Relaxed structures from a DFT study of interstitial O near the interface of ZrO2/SiO2 on Si(001)

They can include metastable forms and reference structures, such as a clean host or a free molecule. Learned potentials proposed many of the starting structures, and made any amorphous part.

A periodic cell (H4O131Si122Zr33, charge +1, net moment 1 μB), relaxed in r2SCAN:
290
Lattice="10.8885 0 0 0 10.8885 0 1.0815 -0.3679 38.1182" pbc="T T T"
O 2.868 2.739 0.183
O 8.335 8.119 0.245
Si 4.049 3.863 0.283
Si 9.474 9.277 0.274
Si 1.605 1.738 0.42
Si 2.022 7.045 0.378
Si 4.125 9.386 0.412
Si 7.216 6.973 0.505
Si 7.531 1.803 0.564
Si 9.207 3.584 0.603
Si 2.849 0.053 1.618
Si 0.266 8.152 1.556
Si 8.499 0.031 1.733
Si 5.696 2.787 1.662
Si 3.049 5.466 1.739
Si 8.334 5.384 1.807
Si 5.65 8.203 1.758
Si 0.116 2.769 1.87
Si 4.293 1.381 2.973
Si 9.811 6.795 2.995
Si 1.552 9.535 3.002
Si 1.583 4.158 3.075
Si 4.362 6.809 3.138
Si 7.054 9.577 3.054
Si 9.802 1.3 3.207
Si 6.949 4.106 3.164
Si 5.649 0.035 4.397
Si 2.953 2.738 4.387
Si 2.932 8.195 4.403
Si 8.432 8.167 4.375
Si 8.368 2.712 4.461
Si 0.235 5.491 4.454
Si 5.668 5.469 4.545
Si 0.279 10.837 4.504
Si 1.63 1.37 5.792
Si 6.999 1.367 5.796
Si 4.276 4.081 5.808
Si 9.757 4.094 5.786
Si 1.589 6.846 5.791
Si 7.092 6.835 5.802
Si 4.307 9.548 5.771
Si 9.757 9.498 5.802
Si 8.382 -0.003 7.129
Si 0.238 2.723 7.141
Si 2.937 5.472 7.147
Si 5.702 8.195 7.134
Si 2.971 0.021 7.179
Si 5.656 2.735 7.164
Si 8.416 5.449 7.183
Si 0.224 8.159 7.179
Si 4.334 1.38 8.544
Si 9.736 1.362 8.483
Si 1.587 4.106 8.493
Si 7.022 4.086 8.521
Si 4.349 6.809 8.475
Si 1.588 9.528 8.51
Si 7.047 9.548 8.517
Si 9.762 6.811 8.553
Si 11.062 -0.025 9.85
Si 3.02 8.188 9.83
Si 5.715 0.026 9.896
Si 8.369 2.699 9.877
Si 2.973 2.784 9.863
Si 11.127 5.434 9.883
Si 5.676 5.456 9.893
Si 8.378 8.177 9.903
Si 1.569 1.375 11.084
Si 1.687 6.795 11.146
Si 9.703 4.093 11.203
Si 4.372 9.541 11.223
Si 7.052 1.345 11.321
Si 4.349 4.101 11.294
Si 6.997 6.838 11.268
Si 9.713 9.53 11.291
Si 2.971 0.091 12.432
Si 11.062 2.649 12.446
Si 11.231 8.152 12.459
Si 2.998 5.512 12.627
Si 8.36 5.465 12.598
Si 5.703 2.727 12.691
Si 5.673 8.199 12.697
Si 8.323 -0.062 12.767
Si 1.567 4.011 13.701
Si 1.66 9.597 13.744
Si 9.958 6.738 13.791
Si 9.777 1.339 13.945
Si 4.267 1.339 13.957
Si 7.028 4.132 14.056
Si 4.244 6.93 14.099
Si 6.894 9.553 14.258
O 9.377 7.852 14.855
Si 2.616 2.519 15.102
Si 11.009 5.131 15.082
Si 0.535 0.183 15.169
Si 8.735 2.98 15.238
Si 3.218 8.775 15.282
Si 4.995 10.455 15.312
Si 5.864 5.776 15.356
O 1.569 1.37 15.61
O 9.866 4.089 15.692
O 7.121 6.745 15.739
Si 8.05 8.072 15.749
H 0.859 5.808 16.169
O 3.001 3.363 16.431
O 8.169 2.217 16.561
O 11.133 10.264 16.559
H 5.294 0.005 16.704
O 2.38 8.629 16.711
O 5.134 5.44 16.768
O 8.593 8.227 17.277
Si 1.191 9.384 17.564
O 6.438 3.549 17.935
Si 2.538 3.436 17.988
O 9.952 5.997 18.01
Si 7.844 2.749 18.064
O 1.024 4.064 18.1
Si 5.296 4.668 18.178
Si 9.656 7.567 18.331
O 11.086 8.326 18.269
O 9.192 3.545 18.523
O 2.605 1.948 18.586
O 3.792 4.25 18.652
Si 10.454 4.585 18.676
O 1.916 10.3 18.677
O 7.477 1.53 19.028
O 5.929 5.589 19.348
Si 2.024 0.788 19.538
O 8.956 7.722 19.795
O 11.415 1.284 19.932
O 6.647 10.113 20.045
O 10.688 4.832 20.245
Si 7.523 0.578 20.326
O 9.108 0.262 20.539
O 2.921 0.587 20.86
Si 6.371 5.219 20.87
Si 10.381 1.044 21.13
O 7.823 4.577 21.127
Si 9.172 8.026 21.37
Zr 5.96 8.83 21.379
O 5.283 4.17 21.493
O 6.357 6.681 21.584
O 7.043 1.256 21.703
O 3.243 5.762 21.746
O 10.351 9 21.668
O 10.02 2.436 21.943
Zr 9.716 4.491 21.885
O 4.114 8.235 21.971
O 2.85 3.147 22.19
O 9.331 6.627 22.222
O 1.519 7.678 22.248
O 7.825 8.618 22.162
Si 3.889 4.367 22.257
O 11.076 0.314 22.404
Si 2.991 7.18 22.471
O 5.32 10.324 22.643
Zr 3.152 1.033 22.791
O 11.294 4.821 23.214
Zr 0.679 9.24 23.221
Zr 7.552 6.642 23.444
O 2.572 9.972 23.36
Zr 6.574 0.867 23.611
O 4.873 1.961 23.678
O 1.627 1.814 23.834
O 3.851 4.58 23.916
O 6.447 5.007 23.938
O 8.846 4.865 24.027
Zr 10.431 1.547 24.054
O 8.409 1.992 24.09
O 3.314 7.194 24.139
Zr 1.849 3.833 24.238
O 5.854 7.62 24.155
Zr 4.413 9.211 24.239
Zr 10.409 6.032 24.828
O 11.448 7.844 24.789
O 10.639 10.614 24.843
O 8.708 7.466 24.895
O 6.238 10.146 24.962
Zr 5.004 5.928 25.105
O 3.72 0.299 25.201
Zr 7.51 3.619 25.152
O 10.982 3.09 25.343
O 6.575 1.677 25.64
O 1.364 5.472 25.568
Zr 4.522 2.202 25.834
O 2.704 3.037 26.005
O 5.578 4.01 26.071
Zr 2.118 7.307 26.147
O 3.708 8.742 26.151
O 6.691 6.266 26.45
O 8.588 9.773 26.63
O 3.737 6.013 26.654
O 9.775 6.001 26.718
Zr 6.79 -0.227 26.86
Zr 8.284 7.593 26.901
Zr 10.506 10.414 26.922
O 1.471 0.788 27.013
O 1.279 9.128 27.02
Zr 3.031 10.459 27.045
O 9.922 1.466 27.149
O 7.992 3.743 27.058
Zr 0.932 2.739 27.252
O 4.714 0.886 27.484
O 6.471 8.829 27.699
Zr 6.492 4.906 28.035
O 9.97 7.964 28.145
O 1.849 6.845 28.205
O 7.271 1.122 28.325
O 10.391 3.928 28.34
O 2.246 3.752 28.466
Zr 8.895 2.48 28.56
O 4.894 3.661 28.616
Zr 3.348 5.465 28.655
O 8.019 6.185 28.695
Zr 9.96 5.878 28.893
O 5.199 6.39 29.006
O 2.813 9.644 29.021
O 10.609 10.346 29.038
Zr 0.836 8.525 29.141
Zr 5.6 1.86 29.364
O 0.858 1.881 29.542
O 7.294 3.454 29.574
Zr 5.775 8.328 29.555
O 5.403 10.491 29.842
O 3.706 1.493 30.047
O 11.032 6.978 30.297
Zr 2.326 2.955 30.376
O 9.224 1.85 30.477
O 2.845 5.113 30.548
O 7.393 8.211 30.565
Zr 3.581 10.346 30.698
Zr 10.875 0.487 30.779
O 9.546 4.646 30.932
O 4.431 8.473 31.103
O 0.968 9.385 31.061
O 5.843 2.48 31.434
Zr 7.913 3.24 31.587
O 1.941 0.89 31.806
O 1.046 3.679 31.883
Si 7.696 8.417 32.138
O 3.516 3.39 32.248
Si 10.572 4.509 32.161
O 7.064 4.946 32.265
Zr 11.159 7.901 32.331
O 9.161 7.875 32.428
O 9.863 0.061 32.489
O 2.41 7.221 32.463
O 7.426 9.963 32.515
Si 4.83 2.595 32.702
Zr 2.516 5.185 32.659
O 11.216 5.834 32.812
O 7.808 1.714 32.859
O 3.181 9.849 32.911
O 6.503 7.593 32.966
Si 8.389 0.24 33.127
O 4.251 1.127 33.109
Si 2.735 0.491 33.187
O 4.729 5.94 33.187
Zr 4.072 7.975 33.178
O 9.758 3.609 33.285
Si 6.376 5.943 33.296
O 5.443 3.313 34.04
O 11.208 8.727 34.152
O 1.915 0.792 34.515
O 2.397 5.202 34.635
O 7.195 5.831 34.709
O 8.25 0.056 34.755
Si 9.981 3.446 34.93
O 3.398 7.617 35.046
O 11.504 2.893 35.29
O 8.794 2.51 35.476
O 3.485 2.55 35.545
O 9.64 4.914 35.511
O 9.254 7.474 35.461
Si 1.953 1.967 35.634
Si 5.113 2.8 35.559
Si 2.42 6.454 35.649
Si 10.751 8.143 35.57
O 6.197 1.576 35.737
Si 8.488 6.061 35.669
Si 7.81 1.244 35.752
O 11.811 6.991 35.98
O 5.441 3.813 36.808
O 10.798 9.24 36.808
O 1.867 1.274 37.106
O 2.864 5.871 37.112
O 7.862 6.002 37.176
O 8.155 0.773 37.258
H 5.856 9.585 37.32
H 10.798 3.654 37.409
O 4.127 7.875 38.075

A periodic cell (H4O131Si122Zr33), relaxed in r2SCAN:
290
Lattice="10.8885 0 0 0 10.8885 0 1.0815 -0.3679 38.1182" pbc="T T T"
O 2.836 2.76 0.156
O 8.294 8.144 0.211
Si 4.021 3.879 0.294
Si 9.444 9.294 0.281
Si 1.579 1.757 0.43
Si 1.983 7.064 0.399
Si 4.075 9.408 0.418
Si 7.183 6.995 0.508
Si 7.499 1.824 0.581
Si 9.166 3.606 0.612
Si 2.807 0.075 1.621
Si 0.221 8.171 1.556
Si 8.467 0.049 1.728
Si 5.658 2.806 1.66
Si 3.017 5.486 1.734
Si 5.609 8.222 1.744
Si 8.291 5.411 1.807
Si 0.083 2.791 1.86
Si 4.248 1.407 2.98
Si 9.76 6.823 3.008
Si 1.506 9.56 3.007
Si 7.006 9.606 3.046
Si 1.538 4.187 3.076
Si 4.322 6.836 3.138
Si 9.762 1.327 3.205
Si 6.904 4.133 3.166
Si 5.602 0.057 4.387
Si 8.324 2.737 4.449
Si 2.903 2.768 4.379
Si 0.191 5.519 4.447
Si 2.887 8.219 4.394
Si 8.374 8.202 4.367
Si 0.231 -0.022 4.502
Si 5.622 5.499 4.541
Si 1.577 1.408 5.792
Si 6.949 1.395 5.785
Si 4.22 4.114 5.804
Si 9.705 4.127 5.781
Si 1.54 6.877 5.79
Si 7.029 6.88 5.805
Si 9.701 9.53 5.798
Si 4.255 9.579 5.768
Si 8.325 0.027 7.116
Si 5.604 2.765 7.14
Si 11.073 2.763 7.137
Si 2.879 5.502 7.142
Si 5.627 8.227 7.143
Si 2.917 0.054 7.162
Si 8.365 5.499 7.157
Si 11.059 8.191 7.166
Si 4.274 1.418 8.526
Si 9.677 1.397 8.471
Si 6.961 4.143 8.479
Si 1.528 4.15 8.504
Si 4.257 6.847 8.498
Si 9.715 6.841 8.549
Si 1.529 9.566 8.497
Si 6.991 9.581 8.512
Si 11.01 0.012 9.825
Si 8.316 2.781 9.818
Si 5.649 0.064 9.867
Si 2.917 2.82 9.85
Si 5.614 5.487 9.866
Si 11.067 5.478 9.905
Si 2.9 8.213 9.857
Si 8.331 8.208 9.886
Si 1.508 1.413 11.072
Si 6.971 1.466 11.228
Si 9.65 4.114 11.211
Si 6.962 6.84 11.237
Si 1.539 6.866 11.245
Si 4.3 9.568 11.19
Si 4.271 4.162 11.281
Si 9.656 9.58 11.271
Si 2.897 0.103 12.392
Si 11.023 2.679 12.458
Si 8.278 0.099 12.605
Si 8.304 5.475 12.603
Si 2.928 5.562 12.638
Si 5.631 8.21 12.616
Si 11.05 8.213 12.609
Si 5.628 2.785 12.659
Si 1.5 4.064 13.736
Si 1.627 9.627 13.772
Si 4.182 1.378 13.887
Si 9.751 1.337 13.952
Si 9.725 6.796 13.962
Si 6.834 9.733 13.992
Si 6.987 4.128 14.064
Si 4.25 6.945 14.081
Si 2.566 2.534 15.091
Si 10.922 5.178 15.106
O 7.898 9.189 15.135
Si 0.518 0.18 15.217
Si 8.708 2.972 15.23
Si 3.254 8.8 15.23
Si 4.981 10.51 15.207
Si 5.854 5.783 15.353
Si 8.372 7.726 15.637
O 1.505 1.415 15.652
O 9.81 4.102 15.72
O 7.051 6.804 15.786
H 0.815 5.812 16.192
O 3.098 3.291 16.429
H 5.363 0.05 16.583
O 8.198 2.182 16.568
O 11.198 10.225 16.621
O 2.491 8.645 16.703
O 5.154 5.399 16.775
O 8.993 7.909 17.119
Si 1.301 9.343 17.583
Si 2.674 3.32 17.991
O 6.574 3.584 17.975
Si 7.924 2.696 18.079
O 1.151 3.895 18.138
O 10.177 5.829 18.135
Si 5.375 4.647 18.18
Si 9.903 7.403 18.348
O 11.301 8.211 18.321
O 2.769 1.837 18.599
O 9.318 3.394 18.574
O 3.902 4.153 18.672
Si 10.606 4.393 18.748
O 1.998 10.236 18.735
O 7.493 1.49 19.041
O 5.957 5.588 19.366
Si 2.134 0.727 19.57
O 9.094 7.653 19.752
O 0.649 1.272 19.97
O 6.731 10.058 20.049
Si 7.607 0.526 20.321
O 10.834 4.624 20.324
O 9.206 0.237 20.487
O 3.016 0.528 20.905
Si 6.42 5.184 20.871
Si 10.466 1.003 21.128
O 7.879 4.544 21.117
Si 9.252 7.963 21.335
Zr 6.02 8.789 21.378
O 5.344 4.127 21.509
O 6.404 6.638 21.602
O 7.155 1.175 21.724
O 10.412 8.951 21.665
O 3.304 5.719 21.761
Zr 9.76 4.425 21.909
O 10.064 2.367 21.974
O 4.17 8.198 21.98
O 7.898 8.555 22.121
O 2.908 3.104 22.214
O 9.397 6.569 22.203
Si 3.949 4.323 22.272
O 1.576 7.63 22.259
O 11.139 0.262 22.409
Si 3.051 7.139 22.478
O 5.392 10.278 22.653
Zr 3.209 0.994 22.828
O 11.34 4.779 23.236
Zr 0.732 9.194 23.223
Zr 7.615 6.606 23.435
O 2.626 9.922 23.38
Zr 6.637 0.828 23.624
O 4.943 1.93 23.682
O 1.67 1.778 23.849
O 3.907 4.54 23.932
O 6.503 4.977 23.946
O 8.896 4.833 24.041
Zr 10.482 1.505 24.057
O 8.46 1.967 24.111
O 3.375 7.156 24.147
O 5.918 7.589 24.156
Zr 4.473 9.17 24.239
Zr 1.899 3.797 24.252
Zr 10.462 5.995 24.842
O 11.502 7.804 24.796
O 10.675 10.57 24.847
O 8.761 7.435 24.893
O 6.285 10.117 24.977
Zr 5.06 5.9 25.11
O 3.766 0.283 25.192
Zr 7.561 3.589 25.165
O 11.027 3.054 25.354
O 1.416 5.437 25.585
O 6.627 1.646 25.659
Zr 4.575 2.178 25.839
O 2.752 3 26.017
O 5.63 3.984 26.079
Zr 2.171 7.278 26.154
O 3.757 8.721 26.153
O 6.735 6.245 26.459
O 8.625 9.746 26.638
O 3.792 5.988 26.66
O 9.816 5.973 26.726
Zr 6.83 -0.249 26.878
Zr 8.327 7.569 26.903
Zr 10.545 10.383 26.929
O 1.505 0.759 27.009
O 1.324 9.101 27.02
Zr 3.07 10.436 27.039
O 8.036 3.724 27.071
O 9.955 1.436 27.16
Zr 0.97 2.71 27.263
O 4.751 0.86 27.486
O 6.502 8.809 27.708
Zr 6.533 4.886 28.045
O 10.015 7.944 28.14
O 1.902 6.827 28.21
O 7.307 1.1 28.343
O 10.431 3.905 28.348
O 2.282 3.729 28.471
Zr 8.935 2.457 28.571
O 4.932 3.644 28.617
Zr 3.392 5.437 28.664
O 8.06 6.169 28.7
Zr 9.999 5.855 28.902
O 5.24 6.368 29.017
O 2.85 9.634 29.019
O 10.645 10.322 29.043
Zr 0.879 8.503 29.146
Zr 5.632 1.842 29.378
O 0.889 1.858 29.537
O 7.328 3.435 29.579
Zr 5.795 8.314 29.562
O 5.433 10.485 29.855
O 3.732 1.483 30.047
O 11.072 6.959 30.295
Zr 2.347 2.94 30.386
O 9.262 1.839 30.485
O 2.873 5.095 30.549
O 7.414 8.203 30.563
Zr 3.606 10.337 30.705
Zr 10.903 0.468 30.786
O 9.571 4.641 30.924
O 4.448 8.464 31.103
O 1.002 9.369 31.064
O 5.86 2.479 31.437
Zr 7.938 3.233 31.597
O 1.964 0.88 31.804
O 1.06 3.668 31.883
Si 7.718 8.4 32.138
Si 10.589 4.503 32.16
O 3.529 3.375 32.251
O 7.077 4.938 32.255
Zr 11.184 7.893 32.345
O 9.183 7.852 32.414
O 9.883 0.044 32.49
O 2.429 7.211 32.463
O 7.452 9.944 32.521
Si 4.848 2.588 32.709
Zr 2.535 5.175 32.672
O 7.826 1.694 32.843
O 11.236 5.825 32.812
O 3.198 9.84 32.912
O 6.52 7.579 32.958
Si 8.409 0.225 33.134
O 4.272 1.113 33.101
Si 2.754 0.484 33.192
O 4.741 5.93 33.181
Zr 4.087 7.965 33.191
O 9.76 3.608 33.274
Si 6.388 5.929 33.294
O 5.452 3.313 34.042
O 11.205 8.734 34.148
O 1.921 0.789 34.507
O 2.412 5.204 34.638
O 7.202 5.819 34.703
O 8.257 0.058 34.758
Si 9.98 3.446 34.93
O 3.405 7.61 35.042
O 11.505 2.891 35.269
O 9.251 7.475 35.439
O 3.483 2.548 35.521
O 8.785 2.513 35.453
O 9.643 4.918 35.497
Si 1.952 1.964 35.634
Si 5.111 2.802 35.569
Si 10.743 8.152 35.574
O 6.193 1.573 35.724
Si 8.488 6.062 35.674
Si 2.42 6.455 35.662
Si 7.807 1.246 35.757
O 11.806 6.993 35.953
O 5.432 3.817 36.808
O 10.789 9.245 36.804
O 1.855 1.276 37.099
O 2.845 5.882 37.123
O 7.853 6.008 37.168
O 8.149 0.791 37.259
H 5.8 9.609 37.322
H 10.739 3.66 37.404
O 4.071 7.904 38.066

A periodic cell (H4O131Si122Zr33, charge +1, net moment 1 μB), relaxed in r2SCAN:
290
Lattice="10.8885 0 0 0 10.8885 0 1.0815 -0.3679 38.1182" pbc="T T T"
O 2.833 2.767 0.183
O 8.296 8.149 0.236
Si 4.02 3.883 0.281
Si 9.445 9.297 0.267
Si 1.575 1.76 0.42
Si 1.985 7.063 0.38
Si 4.079 9.412 0.407
Si 7.185 6.994 0.496
Si 7.501 1.828 0.563
Si 9.171 3.612 0.599
Si 2.811 0.079 1.621
Si 0.225 8.172 1.557
Si 8.468 0.054 1.727
Si 5.661 2.808 1.66
Si 3.017 5.489 1.737
Si 5.611 8.225 1.742
Si 8.295 5.41 1.807
Si 0.079 2.795 1.863
Si 4.25 1.411 2.973
Si 9.762 6.826 2.999
Si 1.507 9.564 3.001
Si 7.008 9.608 3.038
Si 1.54 4.189 3.068
Si 4.321 6.842 3.132
Si 9.76 1.331 3.202
Si 6.904 4.136 3.162
Si 5.605 0.062 4.388
Si 2.905 2.77 4.383
Si 0.19 5.521 4.449
Si 2.887 8.225 4.399
Si 8.376 8.204 4.37
Si 0.231 -0.019 4.503
Si 8.323 2.742 4.456
Si 5.621 5.502 4.542
Si 1.575 1.41 5.79
Si 6.948 1.398 5.785
Si 4.221 4.119 5.803
Si 9.706 4.131 5.781
Si 1.54 6.879 5.787
Si 7.027 6.883 5.801
Si 9.702 9.532 5.796
Si 4.256 9.585 5.766
Si 8.325 0.03 7.122
Si 5.603 2.768 7.147
Si 11.073 2.767 7.144
Si 2.88 5.505 7.149
Si 5.627 8.231 7.148
Si 2.917 0.057 7.168
Si 8.364 5.503 7.163
Si 11.059 8.193 7.172
Si 4.272 1.421 8.527
Si 9.676 1.4 8.472
Si 6.961 4.147 8.481
Si 1.527 4.154 8.506
Si 9.712 6.846 8.55
Si 4.258 6.851 8.499
Si 1.53 9.568 8.498
Si 6.99 9.583 8.514
Si 11.009 0.013 9.833
Si 8.316 2.784 9.827
Si 5.648 0.067 9.875
Si 2.916 2.822 9.859
Si 5.614 5.49 9.876
Si 11.066 5.481 9.911
Si 2.9 8.216 9.866
Si 8.329 8.21 9.894
Si 1.508 1.413 11.074
Si 6.97 1.468 11.232
Si 9.65 4.118 11.214
Si 6.963 6.842 11.243
Si 1.539 6.869 11.248
Si 4.303 9.567 11.194
Si 4.271 4.163 11.287
Si 9.655 9.582 11.274
Si 2.896 0.105 12.403
Si 11.024 2.68 12.468
Si 8.275 0.1 12.612
Si 8.306 5.476 12.616
Si 2.926 5.563 12.645
Si 5.631 8.212 12.627
Si 11.047 8.212 12.618
Si 5.628 2.787 12.67
Si 1.5 4.066 13.74
Si 1.624 9.626 13.771
Si 4.182 1.378 13.896
Si 9.751 1.336 13.951
Si 9.725 6.796 13.973
Si 6.834 9.736 14.004
Si 6.986 4.131 14.069
Si 4.245 6.948 14.082
Si 2.565 2.538 15.103
Si 10.927 5.18 15.119
O 7.909 9.194 15.132
Si 0.516 0.177 15.23
Si 8.708 2.969 15.245
Si 3.25 8.804 15.242
Si 4.981 10.514 15.221
Si 5.85 5.788 15.368
O 1.502 1.414 15.646
Si 8.373 7.732 15.648
O 9.814 4.099 15.713
O 7.046 6.815 15.775
H 0.823 5.813 16.201
O 3.093 3.294 16.434
H 5.366 0.054 16.595
O 8.198 2.175 16.571
O 11.198 10.216 16.62
O 2.485 8.639 16.704
O 5.148 5.406 16.781
O 8.993 7.91 17.124
Si 1.299 9.337 17.596
Si 2.669 3.32 18.002
O 6.57 3.583 17.95
Si 7.918 2.694 18.086
O 1.146 3.894 18.134
O 10.173 5.824 18.123
Si 5.375 4.645 18.188
O 11.298 8.204 18.322
Si 9.899 7.396 18.358
O 2.767 1.832 18.594
O 9.314 3.394 18.566
O 3.9 4.153 18.673
O 2.001 10.237 18.731
Si 10.602 4.393 18.755
O 7.478 1.492 19.042
O 5.966 5.582 19.365
Si 2.135 0.727 19.577
O 9.088 7.645 19.753
O 0.649 1.269 19.966
O 6.729 10.054 20.044
Si 7.603 0.521 20.322
O 10.831 4.629 20.323
O 9.205 0.24 20.471
O 3.02 0.525 20.905
Si 6.424 5.182 20.875
Si 10.462 1.002 21.125
O 7.882 4.538 21.11
Si 9.25 7.962 21.338
Zr 6.019 8.79 21.383
O 5.346 4.126 21.505
O 6.41 6.638 21.599
O 10.417 8.948 21.648
O 7.157 1.169 21.724
O 3.306 5.715 21.756
Zr 9.759 4.423 21.917
O 10.063 2.367 21.966
O 4.17 8.194 21.97
O 7.901 8.558 22.123
O 2.912 3.1 22.209
O 9.396 6.568 22.203
Si 3.951 4.32 22.27
O 1.576 7.627 22.252
O 11.129 0.258 22.405
Si 3.051 7.136 22.472
O 5.387 10.28 22.652
Zr 3.214 0.992 22.832
O 11.342 4.779 23.233
Zr 0.731 9.19 23.216
Zr 7.616 6.608 23.439
O 2.623 9.919 23.375
Zr 6.638 0.826 23.626
O 4.946 1.931 23.683
O 1.668 1.775 23.843
O 3.908 4.538 23.929
O 6.504 4.978 23.944
O 8.897 4.832 24.036
Zr 10.481 1.501 24.055
O 8.46 1.967 24.107
O 3.375 7.154 24.142
Zr 1.9 3.795 24.248
O 5.917 7.59 24.151
Zr 4.47 9.169 24.238
Zr 10.463 5.993 24.841
O 11.503 7.801 24.79
O 10.676 10.567 24.844
O 8.764 7.435 24.893
O 6.283 10.115 24.977
Zr 5.059 5.899 25.106
O 3.763 0.283 25.185
Zr 7.561 3.587 25.163
O 11.027 3.054 25.349
O 1.417 5.434 25.584
O 6.629 1.644 25.659
Zr 4.576 2.179 25.838
O 2.752 2.998 26.014
O 5.63 3.983 26.076
O 3.755 8.72 26.15
Zr 2.17 7.277 26.15
O 6.735 6.243 26.455
O 8.625 9.744 26.635
O 3.792 5.987 26.658
O 9.816 5.97 26.725
Zr 6.83 -0.253 26.876
Zr 8.326 7.568 26.901
Zr 10.544 10.383 26.924
O 1.504 0.759 27.007
O 1.322 9.1 27.016
Zr 3.068 10.436 27.034
O 8.036 3.721 27.07
O 9.954 1.435 27.155
Zr 0.968 2.71 27.256
O 4.75 0.858 27.483
O 6.505 8.803 27.706
Zr 6.531 4.885 28.041
O 10.015 7.941 28.139
O 1.898 6.823 28.207
O 7.306 1.096 28.342
O 10.43 3.902 28.348
O 2.281 3.727 28.469
Zr 8.933 2.454 28.566
O 4.93 3.639 28.613
Zr 3.39 5.436 28.657
O 8.059 6.165 28.698
Zr 9.998 5.853 28.897
O 5.238 6.365 29.016
O 2.848 9.629 29.014
O 10.644 10.32 29.041
Zr 0.878 8.502 29.14
Zr 5.63 1.839 29.371
O 0.887 1.855 29.538
O 7.325 3.431 29.577
Zr 5.798 8.309 29.558
O 5.429 10.477 29.849
O 3.733 1.478 30.049
O 11.069 6.96 30.297
Zr 2.347 2.935 30.381
O 9.258 1.835 30.485
O 2.871 5.095 30.548
O 7.417 8.2 30.563
Zr 3.604 10.332 30.697
Zr 10.901 0.466 30.781
O 9.569 4.637 30.926
O 4.449 8.459 31.103
O 1.004 9.368 31.061
O 5.863 2.47 31.437
Zr 7.937 3.227 31.588
O 1.964 0.878 31.805
O 1.062 3.666 31.882
Si 7.718 8.4 32.137
Si 10.59 4.5 32.157
O 3.53 3.374 32.25
O 7.079 4.933 32.258
Zr 11.181 7.889 32.33
O 9.181 7.854 32.423
O 9.884 0.041 32.491
O 2.428 7.209 32.463
O 7.448 9.944 32.521
Si 4.848 2.585 32.703
Zr 2.534 5.173 32.659
O 11.235 5.823 32.812
O 7.829 1.697 32.855
O 3.202 9.839 32.914
O 6.52 7.578 32.959
Si 8.41 0.224 33.129
O 4.271 1.117 33.116
Si 2.756 0.482 33.188
O 4.742 5.927 33.181
Zr 4.089 7.964 33.178
O 9.765 3.606 33.278
Si 6.388 5.929 33.288
O 5.452 3.313 34.04
O 11.215 8.726 34.145
O 1.924 0.787 34.509
O 2.408 5.198 34.635
O 7.202 5.819 34.703
O 8.26 0.053 34.758
Si 9.983 3.445 34.925
O 3.409 7.61 35.044
O 11.505 2.891 35.281
O 3.486 2.547 35.539
O 8.792 2.513 35.467
O 9.646 4.914 35.505
O 9.256 7.473 35.451
Si 1.953 1.965 35.626
Si 5.112 2.8 35.557
Si 2.423 6.453 35.647
Si 10.752 8.145 35.563
Si 7.809 1.246 35.746
O 6.196 1.576 35.732
Si 8.491 6.059 35.663
O 11.814 6.995 35.971
O 5.431 3.816 36.806
O 10.788 9.244 36.8
O 1.854 1.278 37.1
O 2.852 5.877 37.116
O 7.857 6.007 37.166
O 8.145 0.786 37.257
H 5.802 9.614 37.312
H 10.761 3.681 37.404
O 4.074 7.907 38.075
